Simulation summary

crystal & space group & system & method & density of states within about 0.4 eV of the Fermi level [states/eV per atom] & spin polarisation near the Fermi level [%] & net spin moment of the cell [μB] & largest spin moment on one atom [μB] \\
\hline
AlAu3Mn2 & P4mm, #99 & neutral Al vacancy, periodic cell with 24 atoms & DFT-LDA & 0.517 & -34.41 & 32.55 & 3.873 \\